At the HSE level, the (010) surface of Ca2Cu2Sn (C2/c) (11.2 Å film) (remark: doubtful: it includes the strain energy of another functional's geometry) shows a surface energy of 0.80 J/m2.
According to SevenNet-0 (machine-learned potential), Sc3RhGaAl2SnGe (Pm) has a shear modulus (Hill average) of 20.83 GPa, a Young's modulus (Hill average) of 57.48 GPa, a highest zone-centre vibration of the computed cell of 308.9 cm⁻¹, an energy of mixing from Sc3RhGaAl2Ge2 and Sc3RhGaAl2Sn2 in the Amm2 structure of 3.695 meV/atom, a Poisson's ratio (Hill average) of 0.380 and a longitudinal speed of sound in a polycrystal of 4.425 km/s.
At the r²SCAN level, a substitutional F impurity at the O site (F_O) in Cu₃O₄Y (Pm-3n) (1/16 substitution) shows a substitution energy of -0.55 eV.
According to r²SCAN, a substitutional W impurity at the Hf site (W_Hf) in C₄HfNbTa₂ (R3m) (1/4 substitution) has a density of states within about 0.4 eV of the Fermi level of 0.301 states/eV per atom.
At the GGA-PBEsol level, Al₃Y₄Zn (P4/mmm) shows a calculated band gap of 0.00 eV.
According to GGA-PBEsol, the (110) facet of Mo₂RhV₃ (P4/mmm) (thickness t = 6.4 Å) has a density of states within about 0.2 eV of the Fermi level of 1.108 states/eV per atom.
At the HSEsol level, the (010) facet of AsGa₃NP (Imm2) (thickness t = 3.7 Å) shows a calculated band gap of 1.35 eV.
According to GGA-PBEsol, AlZn15S10Te6 (P1) (remark: doubtful) has a largest spin moment on one atom of 0.016 μB.